3C-SiC [F-43m], Ge on C's site, neutral, 1e20 defects/cm³; r2SCAN + T-matrix and Boltzmann transport (remark: this method missed its lab check; may not be converged in the phonon mesh); reduction of the lattice thermal conductivity at 300 K 56 %; added thermal resistivity at 300 K 2.5 m K/kW